DFT results

AlCl3 on Si(110) whose top Si atoms each carry one H, intact molecule, surface coverage 0.80 nm^-2 / r2SCAN+rVV10 / deformation energy of the surface: 0.07 eV / adsorbate strain energy (distortion/interaction analysis): 0.22 eV / interaction energy (E_int) of the distorted fragments, adsorbate and surface: -0.95 eV / Ec^nl contribution to E_ads: -0.27 eV / adsorption ΔZPE: 0.02 eV / maximum harmonic frequency of the adsorbate: 579 cm⁻¹
octafluorocyclobutane adsorbed on a free monolayer of h-BN, intact molecule, surface coverage 0.74 nm^-2 / r2SCAN+rVV10 / deformation energy of the surface: 0.00 eV / adsorbate strain energy (distortion/interaction analysis): 0.01 eV / interaction energy (E_int) of the distorted fragments, adsorbate and surface: -0.34 eV / Ec^nl contribution to E_ads: -0.25 eV
BF3(ads) on clean Cu(111), intact molecule, surface coverage 1.14 nm^-2 / r2SCAN+rVV10 / deformation energy of the surface: 0.00 eV / adsorbate strain energy (distortion/interaction analysis): 0.01 eV / interaction energy (E_int) of the distorted fragments, adsorbate and surface: -0.29 eV / Ec^nl contribution to E_ads: -0.17 eV / adsorption ΔZPE: 0.00 eV / maximum harmonic frequency of the adsorbate: 1429 cm⁻¹
SiMe(NMe2)3 adsorbed on α-cristobalite SiO2(101) with 4.9 single silanols per nm², intact molecule, surface coverage 0.61 nm^-2 / r2SCAN+rVV10 / deformation energy of the surface: 0.26 eV / adsorbate strain energy (distortion/interaction analysis): 0.11 eV / interaction energy (E_int) of the distorted fragments, adsorbate and surface: -1.41 eV / Ec^nl contribution to E_ads: -0.46 eV